crystal	symmetry	case	theory	remark	result
cubic Mo₆IrCu	Pm3̄	Pt replacing Cu, on 1 of 4 sublattice sites	r²SCAN	-	electronic density of states near the Fermi level (within about 0.4 eV) 0.959 states/eV per atom
Mo2Zn9Al3	P-3m1	neutral Zn-on-Mo antisite, 42-atom cell	PBEsol	doubtful: the average over energy may be far from the value at the Fermi level itself, and can even change the other way	electronic density of states near the Fermi level (within about 0.4 eV) 0.271 states/eV per atom
tetragonal Sr₂Cu₄Ga₃Sn	P4̄m2	neutral vacant Cu site (site 1 of 3), 30-atom host supercell	SOGGA	-	electronic density of states near the Fermi level (within about 0.4 eV) 0.458 states/eV per atom
Sc10Sb5As3Se2	Pm	-	HISS	-	electronic density of states near the Fermi level (within about 0.4 eV) 0.219 states/eV per atom; excess enthalpy over a mechanical mixture of I4/m Sc₅Sb₄Se and I4/m Sc₅As₄Se 25.55 meV per atom
IrPtSn4	P4/mmm	-	LDA	doubtful	electronic density of states near the Fermi level (within about 0.4 eV) 0.302 states/eV per atom
ZrMoN2	R-3	Nb substituting for Zr (site 2 of 2), 1 in 12	HSE06	-	electronic density of states near the Fermi level (within about 0.4 eV) 0.229 states/eV per atom
hexagonal Fe₄ZnGaC₂	P6̄m2	neutral Fe on the Zn site, 32-atom host supercell	r²SCAN	-	electronic density of states near the Fermi level (within about 0.4 eV) 0.520 states/eV per atom; spin polarization near E_F -49.41 %; total spin magnetic moment of the cell 27.49 μ_B; highest spin moment of any atom 3.053 μ_B
tetragonal MnCo₃Ga₄	P4/mmm	-	r²SCAN+rVV10	doubtful: the cells may be in different spin or electronic states, so their differences needn't come from the stated change	electronic density of states near the Fermi level (within about 0.4 eV) 0.524 states/eV per atom; spin polarization near E_F 0.22 %
tetragonal Y₂IrPd₃Ga₄	P4̄m2	Si replacing Ga (site 2 of 3), on 1 of 12 sublattice sites	r²SCAN+SOC	-	electronic density of states near the Fermi level (within about 0.4 eV) 0.499 states/eV per atom
Pt3CuAl8	C2/m	Pb substituting for Pt (site 2 of 2), 1 in 9	vdW-DF	-	electronic density of states near the Fermi level (within about 0.4 eV) 0.350 states/eV per atom
monoclinic Zr₅Ru	C2/m	Ti replacing Zr (13-fold site), on 1 of 30 sublattice sites	HSE12s	-	electronic density of states near the Fermi level (within about 0.4 eV) 0.887 states/eV per atom
hexagonal Ti₄AuC₂Sb	P6̄m2	neutral vacant Au site, 32-atom host supercell	TM	-	electronic density of states near the Fermi level (within about 0.4 eV) 0.671 states/eV per atom
tetragonal Rb₂TiF₅	P4/mmm	-	GAM	-	electronic density of states near the Fermi level (within about 0.4 eV) 0.351 states/eV per atom; spin polarization near E_F 99.95 %; highest spin moment of any atom 0.924 μ_B
hexagonal Mg₃Zr₄	P6₃/m	-	rev-vdW-DF2	-	electronic density of states near the Fermi level (within about 0.4 eV) 0.900 states/eV per atom
B2 ruthenium monosilicide	-	Zn replacing Ru, on 1 of 16 sublattice sites	r²SCAN	-	electronic density of states near the Fermi level (within about 0.4 eV) 0.202 states/eV per atom
trigonal TiNb₃Co₈	P3m1	neutral vacant Nb site (next to 12 Co and 4 Nb), 36-atom host supercell	PBEsol	-	electronic density of states near the Fermi level (within about 0.4 eV) 1.405 states/eV per atom; spin polarization near E_F -9.14 %; total spin magnetic moment of the cell 10.97 μ_B; highest spin moment of any atom 0.717 μ_B